r2SCAN molecular dynamics gives one impact of a neutral 35 eV Ar atom on NH2- and NH-terminated a-Si3N4 (rearranged structure) (normally incident, offset 0.1 Å from the centre of the widest interatomic gap at the top, straight-line path 1.87 Å from the H 2.1 Å below the top and 0.54 Å from the N 3.1 Å below the top, T_s = 0 K) (remark: not checked against measurements; the total energy wasn't well conserved; the slab is thin for this impact; one trajectory, not a mean; a learned potential made the glass) a kinetic energy of the reflected Ar of 2.29 eV and a share of its energy that the reflected Ar keeps of 6.5 %. r2SCAN molecular dynamics gives one impact of a neutral 25 eV Ar atom on bare amorphous Al2O3 (incident along the normal, aimed at a point 0.1 Å from the highest Al atom, on a line that passes 0.10 Å from Al 0.5 Å below the top and 1.69 Å from O at the top, slab at 0 K) (remark: not checked against measurements; one trajectory, not a mean; a learned potential made the glass) a kinetic energy of the reflected Ar of 1.33 eV, a share of its energy that the reflected Ar keeps of 5.3 %, an exit angle of the reflected Ar (from the normal) of 54 degrees and a scattering angle of the reflected Ar (from its incident direction) of 126 degrees. r2SCAN molecular dynamics predicts that one impact of a neutral 50 eV Ar atom on bare Si0.5Ge0.5(100), with buckled dimers (p(2×2)) (incident at 30° from the normal, on a line that passes 1.60 Å from Ge 1.5 Å below the top and 0.75 Å from Ge 2.9 Å below the top, slab at 0 K) (remark: not checked against measurements; one trajectory, not a mean) has a kinetic energy of the reflected Ar of 15.59 eV, a share of its energy that the reflected Ar keeps of 31.2 %, an exit angle of the reflected Ar (from the normal) of 42 degrees and a scattering angle of the reflected Ar (from its incident direction) of 111 degrees.